First-principles data

LAK gives interstitial H in a stack with an a-Al₂O₃ dielectric and Ru(0001) top and bottom electrodes (3.4 Å from the electrode's outer plane at interface 1, in the amorphous Al2O3, 10.5×10¹³ per cm²) (remark: one site in one model; only its sign was checked against measurements) a ΔΦ_e, positive for increasing effective work function of -1.02 eV.
r2SCAN gives La on Ta's site in a stack of amorphous SiO₂ between TaN(001) electrodes with 4.0 more O per nm² (in the electrode's outer plane at interface 1, at a site bonded to 5 N + 1 O, 8.0×10¹³ per cm²) (remark: one site in one model; includes another atom's leaving its site; only its sign was checked against measurements) a ΔΦ_e, positive for increasing effective work function of -0.04 eV.
r2SCAN predicts that Ti-for-Hf substitution in a monoclinic HfO₂(010) stack with Mo(110) electrodes on both sides (2.6 Å from the electrode's outer plane at interface 1, at a site bonded to 1 Mo + 5 O, 9.4×10¹³ per cm²) (remark: one site in one model; only its sign was checked against measurements) has a ΔΦ_e, positive for increasing effective work function of 0.08 eV.
r2SCAN gives Mg_Hf in an amorphous HfO₂/amorphous SiO₂ stack between TiN(001) electrodes with 1.7 excess O per nm² (2.5 Å from the electrode's outer plane at interface 1 (with the amorphous HfO2), at a site bonded to 1 N + 6 O, 8.6×10¹³ per cm²) (remark: one site in one model; only its sign was checked against measurements) a ΔΦ_e, positive for increasing effective work function of 0.30 eV.
HSE06 predicts that F interstitial in a stack of monoclinic HfO₂(010) between two TiN(001) electrodes with 3.7 more O per nm² (2.3 Å inside the electrode from interface 1, 9.4×10¹³ per cm²) (remark: one site in one model; the defect moves or rebonds away from this site; another form of the defect shifts it differently; only its sign was checked against measurements) has a ΔΦ_e, positive for increasing effective work function of -0.26 eV.